Simulation summary

We ran r²SCAN+D3(BJ) on Hf2ZrTiS8 (#156) and found that its lattice constant a is 3.592 Å and its unit-cell parameter c is 23.27 Å.

When an In substitutional on Tc in SrTcO3 (#12) (site fraction 1/6) is calculated with HSE06, the lattice constant a is 12.92 Å, the unit-cell edge length b is 5.823 Å, the unit-cell parameter c is 4.281 Å, the mean dopant-site bond length (CN = 5) is 2.255 Å and the atomic volume change ΔΩ/Ω0 is 4.608 %.

When an Ir substitutional on Cr in rock-salt chromium nitride (site fraction 1/16) is calculated with r²SCAN (remark: not the ground state), the lattice constant a is 4.196 Å, the mean dopant-site bond length (CN = 6) is 2.130 Å and the atomic volume change ΔΩ/Ω0 is 1.013 %.

We ran r²SCAN on a Ba substitutional on Sc (8-fold site) in Sc5Si3 (#193) (site fraction 1/20) and found that its lattice constant a is 7.956 Å, its unit-cell parameter c is 5.984 Å, its mean dopant-site bond length (CN = 8) is 3.080 Å and its atomic volume change ΔΩ/Ω0 is 4.361 %.